Simulation summary

Within DFT-r2SCAN, an H atom (neighbours In at 1.87 Å (which has 5 O), In at 1.92 Å (5 O); nearest O at 2.31 and 2.58 Å) at an O vacancy with one H 3.2 Å away (charge 0; as H on metal; the missing O was bonded to 4 In; the metals nearest to the vacant site are In at 1.9 Å, In at 2.0 Å, In at 2.4 Å, In at 3.8 Å and In at 3.8 Å) in amorphous In-Ga mixed oxide with a molar In-to-Ga ratio of 3:1 (remark: not checked against measurements; a learned potential made the glass; it may ionize in a larger cell; this form is never the stable one in HSE06) is found to have a ¹H isotropic hyperfine parameter a of 27 MHz, a weakest principal hyperfine coupling to the hydrogen-1 nucleus of 25.9 MHz, an intermediate-magnitude principal value of the ¹H hyperfine tensor of 26.3 MHz and a ¹H A-tensor principal value (largest by absolute value) of 28.9 MHz.

Within PBEsol ΔSCF on HSE06 geometries, a Si atom (bonded to 1 O at 1.72 Å, 1 H at 1.73 Å and 3 Si at 2.32 to 2.36 Å; bonded to the added H; 1.2 Å into the Si from the interface) at interstitial H (charge -1; 2.6 Å into the Si from the interface) in a stack of SiO2-covered Si(110) (remark: atoms' shifts narrowly missed their lab check; one small model of the interface; the frozen core made Si's shifts 12% too large in test molecules) is found to have a defect-induced shift in the Si 2p binding energy of the same atom of -0.93 eV, an initial-state contribution to the Si 2p core-level shift relative to the same atom without the defect of -0.84 eV and a final-state contribution to the Si 2p core-level shift relative to the same atom without the defect of -0.09 eV.

Within DFT-r2SCAN, Ca,Ta-codoped polar orthorhombic Hf0.5Zr0.5O2 (Pca2₁) with 3.12% Ca and 6.25% Ta on the cation sites (zero stress, single Zr15Hf14Ta2CaO64 SQS, homogeneous polarization switching via Pbcm, O ions crossing the cation planes) (remark: not checked against measurements) is found to have a ferroelectric switching barrier of 156.6 meV per formula unit, an E_reversed − E_initial (dopants fixed in place) of -0.7 meV per formula unit and a Ps along c (ΔP/2) of 68.5 μC/cm².

Within TASK, an O-vacancy complex with 2 N in place of 2 neighboring O, near the interface between amorphous ZrO2 and the amorphous Al2O3 beneath it (0.1 Å into the a-Al2O3 from interface 1) (remark: one site in one model; involves a charge at which two N have bonded as N2 or its anion; a nearby site is lower; a lower state of another sort isn't counted; includes a wider rearrangement of the stack; an unsure charge correction; the same calculation in HSE06 missed its lab check) is found to have a thermodynamic transition level ε(+6/+4) relative to the valence band maximum of amorphous ZrO2 of 1.57 eV.

An ordered monolayer of the alkyne C10H18 (C-H* + R-C≡CH → C-CH=CHR*, R = octyl) on H-terminated (111) face of diamond, one H on every top C atom (molecular coverage 5.21 nm⁻², 2 per periodic cell) was studied in rev-vdW-DF2 (remark: not checked against measurements), where its ΔE_rxn per molecule (vs uncoated surface + gas, negative if favourable) equals -1.84 eV and its SAM formation energy per area vs the unfunctionalized surface and gas-phase precursor (favorable when negative) equals -9.6 eV/nm².

Within DFT-HSE06, a silicon–zirconium defect pair (Si_Y–Zr_Y) in cubic O3Y2 (charge +1, spin 1/2, on the Y site with 6 O at a mean 2.28 Å and the Y site with 6 O at a mean 2.28 Å, about C1 symmetry, nucleus: O with 3 Y at 2.25 to 2.28 Å and 1 Zr at 2.27 Å, 2.27 Å from the atom with the most spin) (remark: this charge is never the stable one) is found to have a ¹⁷O hyperfine coupling (Axx + Ayy + Azz)/3 of -12.5 MHz, an electron–nuclear dipolar coupling constant T for ¹⁷O (A∥ = A_iso + 2T) of -4.43 MHz, a nuclear quadrupole coupling constant of ¹⁷O of -1.26 MHz, an asymmetry parameter of the electric-field-gradient (EFG) tensor of 0.64, a spin-up minus spin-down electron count in the atom's Voronoi cell of 0.069 electrons and a s-orbital spin population in the atom's PAW sphere of 0.001 electrons.

Within RPBE on rescaled r²SCAN geometries, brittle cleavage along a (111) sheet of Fe solutes occupying Rh lattice sites in Rh (Fm-3m) (Fe areal density 4.0 nm⁻², i.e. 1 per 4 in-plane primitive cells, uncharged cell, interlayer spacing 2.19 Å at the cut) (remark: not checked against measurements) is found to have a relaxed work of separation W_sep (both surfaces combined) of 3.68 J/m².

An In atom (bonded to 5 O; 3.53 Å from the defect) at an O vacancy holding one H (charge +1; as H on metal; the missing O was bonded to 1 In and 3 Zn; nearest metals Zn at 1.9 Å, Zn at 2.0 Å, In at 2.3 Å, Zn at 2.6 Å and Zn at 3.4 Å) in amorphous In-Zn mixed oxide with a molar In-to-Zn ratio of 1:2 was studied in HSE06 on r²SCAN geometries (remark: such values missed their lab check, which had only other elements; a learned potential made the glass), where its C_Q(¹¹⁵In) equals -110 MHz.